Crystal, Space group, System, Functional, Remark, Result, experiment
TiNbCo4, Pmma, 2:2 superlattice, PBEsol, -, computed electronic band gap 0.00 eV, -
YGe2, I4_1/amd, -, mBEEF, -, computed electronic band gap 0.00 eV, "band gap 0 eV (Cc (tetragonal), a metal, no gap)"
Mo2NiPt, P2/m, 4:4 superlattice, SevenNet-0 (machine-learned potential), -, average volume per atom 14.4 Å³/atom, -
ScSbIn2O6, R3, 1:1 superlattice, MACE-MPA-0 (machine-learned potential), -, incompressibility 119 GPa, -
Ti2W2S5Se3, Cm, -, LDA, -, computed electronic band gap 0.00 eV, -
CrFeIrPt, Pmm2, 2 + 2 superlattice, PBEsol, not the ground state; doubtful, D(E) averaged from about 0.4 eV below to about 0.4 eV above E_F 1.016 states/eV per atom; spin polarization near the Fermi level 2.83 %; largest atomic spin magnetic moment 2.570 Bohr magnetons, -
Cu2Zn2Ge, P-3m1, -, HSE06, -, computed electronic band gap 0.00 eV, -
Cu4TiGeSe3S3, Cm, 1 + 1 superlattice, r2SCAN, -, ρ 4.926 g/cm³; mean NN distance 2.292 angstrom; cell parameter a 6.719 angstrom; cell parameter along the b axis 11.36 angstrom; lattice constant c 6.592 angstrom; lattice angle β of the conventional cell 108.4 degrees, -